Relaxed structures from a DFT study of Cu on Zn's site at the S core of the 30° Shockley partial in ZnS (F-43m)

They can include metastable forms and reference structures, such as a clean host or a free molecule. Learned potentials proposed many of the starting structures, and made any amorphous part.

The defect in the dipole's cell (CuS288Zn287, net moment 1 μB), relaxed in r2SCAN:
576
Lattice="20.4859 -18.6917 0.9476 19.2474 18.6917 -1.1336 0 0 15.2456" pbc="T T T"
Zn 12.666 9.67 -0.47
Zn 25.899 9.76 -0.526
S 12.693 12.036 -0.464
S 25.895 12.07 -0.487
S 21.552 5.834 -0.365
Zn 17.092 6.571 -0.368
Zn 23.729 6.636 -0.424
S 17.099 8.918 -0.402
S 23.712 8.955 -0.443
Zn 19.296 9.704 -0.396
S 19.315 12.041 -0.377
Zn 14.911 12.792 -0.392
Zn 21.517 12.841 -0.404
Zn 21.608 3.507 -0.279
S 21.554 15.172 -0.34
Zn 17.183 15.932 -0.304
S 17.459 -0.402 -0.056
S 24.025 -0.401 -0.072
Zn 19.616 0.391 -0.083
Zn 26.152 0.44 -0.104
Zn 13.063 0.396 -0.045
S 22.007 -3.5 0.096
Zn 17.568 -2.725 0.105
Zn 24.198 -2.74 0.116
S 15.402 -3.526 0.19
S 28.751 -3.443 0.219
S 11.01 -0.57 0.167
Zn 15.449 -5.841 0.26
Zn 28.739 -5.833 0.305
S 13.278 -6.677 0.386
Zn 11.053 -2.821 0.414
Zn 30.992 -2.782 0.538
Zn 8.853 -5.853 0.556
S 8.841 -3.552 0.634
S 35.445 -3.549 0.625
Zn 4.515 -2.709 0.743
S 31.181 -0.402 0.808
S 37.777 -0.417 0.754
Zn 35.61 0.378 0.801
S 4.581 -0.377 0.854
Zn 2.42 0.413 0.912
Zn 9.036 0.368 0.854
S 35.748 2.707 0.983
Zn 4.832 3.522 1.079
Zn 31.47 3.598 1.114
S 9.314 2.691 1.165
S 31.448 5.891 1.184
Zn 7.124 6.598 1.226
Zn 29.255 0.625 1.317
S 29.255 2.87 1.348
Zn 11.593 3.361 1.404
S 11.556 5.754 1.396
Zn 27.019 6.687 1.356
S 13.774 8.899 1.446
S 27.012 8.989 1.369
Zn 24.811 12.868 1.43
S 18.239 5.821 1.545
S 24.852 5.857 1.479
Zn 13.758 6.533 1.478
Zn 20.425 6.606 1.538
S 20.412 8.938 1.509
Zn 15.978 9.673 1.499
Zn 22.604 9.736 1.469
S 16.008 12.024 1.515
S 22.612 12.062 1.494
Zn 18.217 12.811 1.532
S 16.123 2.705 1.605
S 22.735 2.719 1.637
Zn 18.298 3.486 1.632
Zn 24.883 3.544 1.557
S 18.264 15.152 1.596
Zn 20.477 15.958 1.575
S 20.736 -0.399 1.839
S 27.325 -0.384 1.83
Zn 16.328 0.38 1.832
Zn 22.896 0.397 1.818
S 14.185 -0.42 1.893
S 23.081 -15.944 2.02
S 18.691 -3.507 2.019
S 25.357 -3.486 2.04
Zn 20.871 -2.729 1.992
Zn 18.71 -15.176 2.057
S 18.764 -12.845 2.129
S 25.373 -12.825 2.107
Zn 20.973 -12.054 2.096
S 20.987 -9.717 2.121
Zn 23.194 -8.944 2.121
S 23.185 -6.599 2.092
Zn 18.748 -5.834 2.098
Zn 25.39 -5.842 2.126
Zn 27.565 -2.754 2.087
Zn 14.277 -2.731 2.089
Zn 14.414 -12.049 2.217
S 27.62 -9.729 2.183
Zn 16.589 -8.941 2.174
S 16.56 -6.622 2.165
S 29.849 -6.608 2.229
S 14.396 -9.742 2.264
Zn 29.84 -8.986 2.272
Zn 12.168 -5.896 2.295
S 12.144 -3.609 2.297
Zn 9.97 -8.94 2.395
S 9.956 -6.638 2.446
Zn 32.076 -5.891 2.384
S 32.114 -3.523 2.447
Zn 34.356 -2.779 2.533
S 5.587 -3.506 2.633
Zn 7.799 -2.695 2.56
S 7.839 -0.381 2.705
S 34.487 -0.428 2.696
Zn 32.357 0.423 2.736
Zn 38.882 0.39 2.67
S 1.32 -0.394 2.811
Zn 5.702 0.416 2.76
Zn 34.7 3.519 2.9
S 32.484 2.732 3.003
S 5.928 2.75 2.985
Zn 8.2 3.453 3.06
S 8.217 5.818 3.143
Zn 30.35 6.676 3.105
S 10.454 8.917 3.245
Zn 28.117 3.638 3.266
S 28.142 5.924 3.25
Zn 10.451 6.54 3.28
Zn 12.668 9.669 3.343
Zn 25.901 9.763 3.285
S 12.692 12.033 3.347
S 25.897 12.073 3.324
S 12.763 2.669 3.396
S 14.906 5.802 3.404
S 21.553 5.834 3.447
Zn 17.102 6.575 3.444
Zn 23.729 6.637 3.388
S 17.099 8.919 3.41
S 23.714 8.957 3.369
Zn 19.297 9.705 3.415
S 19.316 12.042 3.434
Zn 14.911 12.791 3.42
Zn 21.518 12.842 3.406
S 26.007 2.746 3.468
Zn 14.953 3.452 3.482
Zn 21.61 3.507 3.534
S 21.557 15.173 3.471
Zn 17.183 15.931 3.508
S 19.441 2.715 3.554
S 24.024 -0.4 3.741
Zn 19.61 0.389 3.73
Zn 26.152 0.441 3.708
S 10.966 -0.552 3.774
S 17.449 -0.401 3.757
Zn 13.024 0.352 3.779
Zn 21.997 -15.167 3.929
S 22.007 -3.5 3.91
Zn 17.563 -2.725 3.918
Zn 24.198 -2.739 3.928
S 19.78 -15.967 3.956
S 22.062 -12.829 3.999
Zn 17.685 -12.055 4.043
Zn 24.28 -12.054 4.01
S 24.302 -9.706 4.03
Zn 19.884 -8.942 4.029
S 19.864 -6.61 4.006
S 26.524 -6.588 4.042
Zn 22.059 -5.838 3.992
S 15.393 -3.519 4.004
S 28.751 -3.443 4.03
S 15.481 -12.854 4.113
S 17.685 -9.729 4.075
Zn 26.519 -8.951 4.079
Zn 15.446 -5.834 4.072
Zn 28.738 -5.833 4.116
Zn 13.291 -8.962 4.178
S 13.271 -6.66 4.197
Zn 11.041 -2.757 4.221
S 11.081 -9.715 4.287
Zn 30.992 -2.783 4.35
Zn 8.855 -5.843 4.366
S 8.842 -3.543 4.445
S 35.445 -3.55 4.436
Zn 4.519 -2.708 4.551
S 31.181 -0.403 4.619
S 37.777 -0.417 4.57
Zn 35.61 0.377 4.614
S 4.59 -0.375 4.66
Zn 2.427 0.412 4.722
Zn 9.095 0.352 4.68
S 35.748 2.706 4.795
Zn 4.833 3.523 4.889
Zn 31.471 3.601 4.925
S 9.317 2.693 4.988
S 31.448 5.894 4.996
Zn 7.12 6.603 5.039
Zn 29.256 0.626 5.128
S 29.255 2.871 5.159
S 11.556 5.765 5.213
Zn 27.02 6.689 5.167
S 27.012 8.991 5.18
Zn 24.812 12.87 5.24
Zn 11.576 3.381 5.255
S 24.852 5.858 5.291
Zn 13.764 6.54 5.299
S 13.775 8.903 5.26
S 20.412 8.938 5.32
Zn 15.981 9.676 5.313
Zn 22.604 9.737 5.28
S 16.01 12.026 5.326
S 22.613 12.063 5.305
Zn 18.218 12.812 5.343
S 16.116 2.707 5.418
S 22.735 2.719 5.449
Zn 18.297 3.486 5.445
Zn 24.883 3.544 5.369
S 18.239 5.821 5.359
Zn 20.426 6.606 5.35
S 18.268 15.153 5.407
Zn 20.481 15.959 5.387
S 27.326 -0.384 5.641
Zn 16.314 0.379 5.645
Zn 22.891 0.396 5.63
S 14.164 -0.41 5.71
S 20.73 -0.399 5.651
S 23.084 -15.944 5.829
S 18.686 -3.506 5.832
Zn 20.868 -2.729 5.804
Zn 18.71 -15.177 5.869
S 18.765 -12.846 5.94
S 25.373 -12.824 5.916
Zn 20.974 -12.054 5.909
S 20.988 -9.717 5.933
Zn 23.194 -8.943 5.933
S 23.186 -6.599 5.903
Zn 18.746 -5.833 5.911
Zn 25.391 -5.842 5.937
S 25.358 -3.486 5.851
Zn 27.566 -2.753 5.899
Zn 14.264 -2.724 5.904
Zn 14.413 -12.041 6.029
S 27.62 -9.727 5.992
Zn 16.588 -8.937 5.986
S 16.557 -6.618 5.977
S 29.85 -6.61 6.039
S 14.393 -9.733 6.076
Zn 29.84 -8.987 6.086
Zn 12.16 -5.87 6.104
S 12.123 -3.579 6.104
Zn 9.97 -8.936 6.205
Zn 32.076 -5.891 6.196
S 9.954 -6.633 6.256
S 32.114 -3.524 6.258
Zn 34.356 -2.779 6.345
S 5.588 -3.503 6.444
Zn 7.801 -2.694 6.37
S 7.855 -0.377 6.511
S 34.486 -0.429 6.508
Zn 32.357 0.423 6.547
Zn 38.889 0.389 6.483
S 1.329 -0.393 6.624
Zn 5.714 0.419 6.564
Zn 34.7 3.519 6.71
S 32.484 2.733 6.814
S 5.929 2.753 6.793
Zn 8.195 3.47 6.882
Zn 30.35 6.679 6.916
S 8.216 5.831 6.952
Zn 28.118 3.64 7.077
S 28.143 5.926 7.061
Zn 10.451 6.545 7.11
S 10.454 8.922 7.058
Zn 25.899 9.762 7.096
S 25.894 12.071 7.135
S 12.755 2.681 7.21
S 14.906 5.804 7.22
Zn 23.728 6.636 7.199
S 17.1 8.92 7.222
S 23.712 8.956 7.18
Zn 12.668 9.671 7.16
Zn 19.298 9.706 7.227
S 12.693 12.035 7.159
S 19.318 12.043 7.245
Zn 14.912 12.792 7.232
Zn 21.52 12.843 7.218
S 26.008 2.747 7.279
Zn 14.949 3.455 7.302
Zn 21.607 3.506 7.346
S 21.552 5.833 7.259
Zn 17.102 6.576 7.259
S 21.561 15.175 7.283
Zn 17.184 15.931 7.32
S 19.437 2.714 7.366
Zn 19.598 0.387 7.542
Zn 26.152 0.442 7.519
S 17.434 -0.4 7.572
S 24.025 -0.401 7.55
Zn 13.012 0.367 7.601
Zn 21.999 -15.168 7.739
S 22.007 -3.501 7.719
Zn 17.555 -2.724 7.73
Zn 24.199 -2.74 7.739
S 19.782 -15.967 7.766
S 22.063 -12.83 7.81
Zn 24.282 -12.054 7.823
S 24.303 -9.706 7.841
Zn 19.885 -8.943 7.84
S 19.865 -6.611 7.816
Zn 22.06 -5.839 7.803
S 15.383 -3.514 7.817
S 28.751 -3.443 7.841
S 10.973 -0.54 7.756
S 15.482 -12.854 7.921
Zn 17.686 -12.055 7.853
S 17.686 -9.73 7.884
Zn 26.519 -8.95 7.891
S 26.525 -6.587 7.853
Zn 15.441 -5.83 7.884
Zn 28.739 -5.832 7.927
Zn 13.287 -8.947 7.989
S 13.26 -6.642 8.009
Zn 11.028 -2.758 8.04
S 11.081 -9.711 8.098
Zn 8.851 -5.849 8.177
S 35.446 -3.549 8.248
Zn 30.992 -2.782 8.161
S 8.835 -3.55 8.255
Zn 4.523 -2.706 8.363
S 31.18 -0.402 8.43
S 37.778 -0.417 8.379
Zn 35.611 0.377 8.424
S 4.613 -0.373 8.475
Zn 2.443 0.41 8.536
Zn 9.061 0.397 8.476
S 35.749 2.706 8.605
Zn 4.832 3.522 8.701
Zn 31.471 3.6 8.736
S 9.305 2.717 8.802
S 31.448 5.894 8.806
Zn 29.255 0.626 8.939
Zn 7.123 6.606 8.858
S 29.255 2.871 8.97
S 11.553 5.764 9.03
Zn 27.019 6.688 8.978
S 27.012 8.99 8.991
Zn 11.584 3.371 9.107
S 24.852 5.858 9.102
Zn 13.757 6.536 9.121
S 13.775 8.903 9.073
S 20.412 8.938 9.132
Zn 15.98 9.675 9.126
Zn 22.604 9.737 9.091
S 16.01 12.026 9.138
S 22.613 12.063 9.117
Zn 24.812 12.87 9.053
S 16.111 2.705 9.23
Zn 24.882 3.544 9.18
S 18.237 5.82 9.171
Zn 20.424 6.605 9.162
Zn 18.219 12.812 9.155
S 18.268 15.153 9.218
Zn 20.481 15.959 9.197
S 22.735 2.719 9.26
Zn 18.29 3.483 9.258
Zn 22.893 0.396 9.438
S 14.146 -0.41 9.542
S 20.733 -0.4 9.456
S 27.325 -0.384 9.452
Zn 16.298 0.379 9.468
S 23.084 -15.946 9.639
S 18.687 -3.508 9.638
Zn 20.868 -2.73 9.613
Zn 18.712 -15.177 9.68
S 25.375 -12.824 9.727
Zn 20.975 -12.055 9.72
S 20.989 -9.718 9.744
Zn 23.196 -8.944 9.746
S 23.187 -6.6 9.714
Zn 18.746 -5.834 9.719
Zn 25.392 -5.843 9.749
S 25.358 -3.486 9.662
Zn 27.566 -2.754 9.71
Zn 14.261 -2.719 9.725
S 18.766 -12.846 9.751
Zn 14.413 -12.044 9.836
S 27.62 -9.722 9.803
Zn 16.589 -8.94 9.795
S 16.558 -6.621 9.782
S 29.85 -6.606 9.849
S 14.394 -9.736 9.878
Zn 29.84 -8.983 9.901
Zn 12.154 -5.861 9.928
S 12.111 -3.564 9.939
Zn 9.971 -8.937 10.018
Zn 32.077 -5.889 10.008
S 9.952 -6.634 10.069
S 32.114 -3.522 10.069
Zn 34.356 -2.778 10.156
Zn 7.805 -2.706 10.183
S 5.589 -3.502 10.258
S 7.889 -0.386 10.331
S 34.486 -0.428 10.318
Zn 38.89 0.39 10.292
S 1.331 -0.394 10.43
Zn 5.734 0.419 10.388
Zn 32.356 0.423 10.358
Zn 34.7 3.518 10.52
S 32.484 2.732 10.624
S 5.923 2.751 10.602
Zn 8.193 3.475 10.72
Zn 30.349 6.675 10.727
S 8.219 5.839 10.764
Zn 28.117 3.638 10.889
S 28.142 5.923 10.872
Zn 10.467 6.541 10.948
S 10.454 8.928 10.867
Zn 25.898 9.759 10.908
S 25.893 12.069 10.948
S 12.72 2.68 11.048
S 14.9 5.795 11.032
Zn 23.728 6.636 11.01
S 17.099 8.917 11.033
S 23.711 8.955 10.992
Zn 12.666 9.672 10.974
Zn 19.296 9.704 11.039
S 12.693 12.038 10.97
Zn 14.912 12.793 11.044
Zn 21.518 12.842 11.03
S 26.007 2.746 11.09
Zn 14.898 3.436 11.106
S 21.552 5.833 11.07
Zn 17.09 6.569 11.07
S 19.317 12.042 11.057
S 21.559 15.174 11.094
Zn 17.184 15.932 11.13
S 19.438 2.714 11.176
Zn 21.606 3.507 11.157
Zn 19.609 0.389 11.348
Zn 26.152 0.441 11.33
S 17.451 -0.403 11.373
S 24.025 -0.401 11.36
Zn 12.971 0.399 11.414
S 22.007 -3.501 11.53
Zn 17.56 -2.726 11.538
Zn 24.198 -2.74 11.55
S 19.783 -15.967 11.578
Zn 22.001 -15.169 11.551
S 22.064 -12.83 11.621
Zn 24.284 -12.056 11.636
S 19.864 -6.611 11.626
Zn 22.06 -5.839 11.614
S 15.392 -3.524 11.622
S 15.481 -12.854 11.731
Zn 17.685 -12.056 11.664
S 17.685 -9.73 11.694
S 24.304 -9.708 11.654
Zn 26.522 -8.952 11.705
Zn 19.885 -8.943 11.651
S 26.525 -6.588 11.665
Zn 15.446 -5.838 11.692
Zn 28.739 -5.833 11.74
S 28.751 -3.443 11.653
Zn 13.291 -8.965 11.794
S 13.27 -6.662 11.809
S 11.08 -9.716 11.909
Zn 11.032 -2.8 11.882
Zn 8.851 -5.856 11.992
Zn 30.992 -2.782 11.972
S 8.833 -3.556 12.073
S 35.446 -3.548 12.059
S 11.017 -0.552 12.08
Zn 4.52 -2.706 12.178
S 31.181 -0.402 12.241
S 37.778 -0.416 12.188
Zn 35.611 0.378 12.235
S 4.606 -0.374 12.282
Zn 2.438 0.411 12.343
Zn 8.979 0.439 12.291
S 35.748 2.707 12.416
Zn 4.835 3.517 12.514
Zn 31.47 3.598 12.547
S 9.317 2.715 12.59
S 31.447 5.891 12.617
Zn 29.255 0.625 12.75
Zn 7.127 6.601 12.667
S 29.255 2.87 12.782
S 11.555 5.738 12.832
Zn 27.019 6.685 12.79
S 27.01 8.987 12.803
Cu 11.56 3.394 12.894
S 24.852 5.856 12.913
Zn 13.722 6.528 12.92
S 13.778 8.904 12.882
S 20.411 8.937 12.943
Zn 15.978 9.675 12.935
Zn 22.603 9.735 12.903
S 16.011 12.027 12.949
S 22.611 12.061 12.929
Zn 24.809 12.866 12.865
S 16.11 2.706 13.035
Zn 24.883 3.543 12.991
S 18.238 5.821 12.981
Zn 20.423 6.605 12.973
Zn 18.218 12.812 12.966
S 18.267 15.153 13.03
Zn 20.479 15.959 13.009
S 22.735 2.718 13.071
Zn 18.285 3.484 13.065
Zn 22.895 0.396 13.25
S 14.199 -0.422 13.327
S 20.735 -0.399 13.269
S 27.325 -0.385 13.264
Zn 16.333 0.385 13.269
S 18.69 -3.508 13.449
Zn 20.87 -2.729 13.424
S 23.084 -15.946 13.452
Zn 18.711 -15.177 13.49
S 25.376 -12.827 13.54
Zn 20.974 -12.055 13.531
S 23.186 -6.599 13.526
Zn 18.747 -5.835 13.531
S 25.357 -3.487 13.474
Zn 27.566 -2.754 13.522
Zn 14.277 -2.728 13.532
S 18.765 -12.846 13.562
Zn 14.414 -12.048 13.648
S 20.988 -9.718 13.555
S 27.621 -9.725 13.618
Zn 16.589 -8.942 13.606
Zn 23.195 -8.944 13.556
S 16.56 -6.623 13.594
Zn 25.391 -5.843 13.56
S 14.395 -9.741 13.69
Zn 29.843 -8.985 13.71
S 29.85 -6.606 13.662
Zn 12.171 -5.915 13.736
S 12.15 -3.631 13.745
Zn 9.969 -8.945 13.83
Zn 32.076 -5.89 13.819
S 9.955 -6.643 13.881
S 32.114 -3.522 13.881
Zn 34.356 -2.778 13.967
Zn 7.795 -2.7 13.999
S 5.584 -3.507 14.071
S 34.486 -0.427 14.13
Zn 38.886 0.39 14.102
S 1.326 -0.393 14.239
S 7.834 -0.386 14.154
Zn 5.697 0.422 14.21
Zn 32.357 0.422 14.169
Zn 34.7 3.518 14.332
S 32.484 2.732 14.436
S 5.923 2.751 14.423
Zn 8.21 3.458 14.466
Zn 30.349 6.672 14.539
S 8.218 5.823 14.578
Zn 28.117 3.637 14.7
S 28.142 5.922 14.684
Zn 10.465 6.534 14.691
S 10.453 8.923 14.682
S 12.755 2.661 14.8
S 14.902 5.797 14.834
S 26.007 2.745 14.902
Zn 14.918 3.44 14.919
S 19.439 2.716 14.985
S 19.782 -15.967 15.39
Zn 21.999 -15.168 15.362
S 22.063 -12.83 15.433
Zn 24.283 -12.057 15.444
S 19.864 -6.611 15.439
Zn 22.059 -5.839 15.425
S 15.481 -12.855 15.544
Zn 17.685 -12.056 15.476
S 17.684 -9.73 15.507
S 24.303 -9.708 15.465
Zn 26.521 -8.952 15.515
Zn 19.884 -8.943 15.462
S 26.524 -6.589 15.477
Zn 13.294 -8.976 15.611
S 11.081 -9.719 15.722
